Simulation summary

- NH$_{2}$/NH-terminated a-Si$_{3}$N$_{4}$ (4.3 NH$_{2}$ nm⁻², 4.3 NH nm⁻²), surface N atom (bonded to H and Si, and to O of the adsorbate; 0.5 Å below the adsorbate-free surface's top heavy atom) beside reacted O2 (split into O (on N) and O (on Si)), surface concentration Γ = 0.86 nm⁻²: r²SCAN on r²SCAN+rVV10 geometries (remark: one small patch, and a learned potential made the glass; the surface is metastable, as it has a lower form; other products may be lower) Bader effective charge of nitrogen in the ground state -0.85 e